compound	case	theory	remark	O K-edge absorption onset at a cross section of 0.25 Mb [eV]	centroid energy of the O K-edge absorption spectrum between 528 and 548 eV [eV]	O K-edge XANES peak energy (peak 1 of 2) [eV]	hν at the 2nd of 2 O K-edge absorption maxima [eV]
InGaZnO$_4$ quenched into the amorphous state at 3 K ps⁻¹	mean spectrum of 8 random O atoms, quenched, defect-free, sample ID 2, 1 eV broadening applied, energy calibrant: measured ZnO peak	r2SCAN with half a core hole	such values missed their lab check; a learned potential made the glass	531.86	538.64	535.5	538.6